First-principles data

We ran transition-state theory on rev-vdW-DF2//r²SCAN+rVV10 on the reaction Si-H* + MoOCl4 → Si-MoOCl3* + HCl (ligand exchange on a hydrogen-ended surface) on H-passivated Si(100)-(2×1), each dimer atom bonded to one H (1.18 nm² cell) (remark: not checked against measurements; a higher saddle may lie on the way; a more strongly bound state lies off this path; the path was followed in a higher electronic state) and found that its log k (base 10, s⁻¹) referenced to the adsorbed state, T = 100 °C is -1.1, its log k (base 10, s⁻¹) referenced to the adsorbed state, T = 200 °C is 1.7, its log k (base 10, s⁻¹) referenced to the adsorbed state, T = 300 °C is 3.6 and its log k (base 10, s⁻¹) referenced to the adsorbed state, T = 400 °C is 4.9.